{"compound": "rhombohedral Rb₃K₂CuAsP", "space_group": "R3m", "method": "HSE06", "theoretical band gap [eV]": 1.43}
{"compound": "tetragonal TaCr₂Ga", "space_group": "P4/mmm", "method": "PBEsol", "magnetic moment [μB/atom]": 0.61}
{"compound": "tetragonal RuTi₃Al₄", "space_group": "P4/mmm", "system": "at the lattice parameters of RuCu₃Al₄", "method": "HSE06", "density of states within about 0.2 eV of the Fermi level [states/eV per atom]": 0.416, "shear modulus (Hill average) [GPa]": 55.14, "Young's modulus (Hill average) [GPa]": 153.5, "elastic constant C11 [GPa]": 371.0, "elastic constant C12 [GPa]": 99.00, "elastic constant C13 [GPa]": 240.2}
{"compound": "rhombohedral Rh₄Ga₃Ge", "space_group": "R3", "method": "MACE-MPA-0 (machine-learned potential)", "bulk modulus [GPa]": 159}
{"compound": "ScGeBiTe₄", "system": "atomically thin sheet, strained +0.5% along both in-plane axes", "method": "LDA", "theoretical smallest direct gap [eV]": 0.869}
{"compound": "CdI₂", "system": "atomically thin sheet", "method": "HSE06", "ionization potential [eV]": 7.04}
{"compound": "MgTiFe4", "space_group": "F-43m", "method": "SevenNet-0 (machine-learned potential)", "shear modulus (Hill average) [GPa]": 62.99, "Young's modulus (Hill average) [GPa]": 165.1, "elastic constant C11 [GPa]": 210.2, "elastic constant C12 [GPa]": 112.5, "elastic constant C44 [GPa]": 74.66, "Poisson's ratio (Hill average)": 0.310}
{"compound": "ZrTiTa2N4", "space_group": "Pmm2", "system": "-1% biaxial strain in the (001) plane", "method": "r²SCAN", "volume [Å³/atom]": 10.6}
{"compound": "PdNi6", "space_group": "C2/m", "method": "SOGGA", "density of states within about 0.2 eV of the Fermi level [states/eV per atom]": 1.701, "spin polarisation near the Fermi level [%]": -79.42, "largest spin moment on one atom [μB]": 0.678}
{"compound": "monoclinic Ti₂ZrMoS₈", "space_group": "P2/m", "method": "rVV10", "mean distance from the S site to its 3 nearest neighbours [Å]": 2.484}
{"compound": "paramelaconite (Cu₄O₃)", "system": "ε_biax = -2.4% in the (110) plane", "method": "r²SCAN", "strain normal to the (110) plane [%]": 4.311}
{"compound": "monoclinic Ce₂NiGe", "space_group": "P2₁/m", "method": "PBEsol", "mean distance from the Ni site to its 9 nearest neighbours [Å]": 2.844}
{"compound": "monoclinic Ge₅Si₄C₃", "space_group": "Pm", "method": "r²SCAN", "shortest distance from C to its first shell of neighbours [Å]": 1.588, "longest distance from C to its first shell of neighbours [Å]": 2.102}
{"compound": "Hg4ZnSeTe4", "space_group": "I-4m2", "system": "-2% biaxial strain in the (001) plane", "method": "r²SCAN", "lattice constant a [Å]": 4.439, "lattice constant c [Å]": 32.91, "density [g/cm³]": 7.463, "mean distance to the nearest neighbour [Å]": 2.735, "shortest distance from Te to its first shell of neighbours [Å]": 2.662, "longest distance from Te to its first shell of neighbours [Å]": 2.828}
{"compound": "orthorhombic UBC", "space_group": "Cmcm", "system": "ε_biax = +1.6% in the (001) plane", "method": "r²SCAN", "theoretical band gap [eV]": 0.00}
{"compound": "orthorhombic ordered Sr₀.₂₅Ca₀.₇₅TiO₃", "space_group": "Amm2", "method": "PBEsol", "formation energy [eV/atom]": -3.22}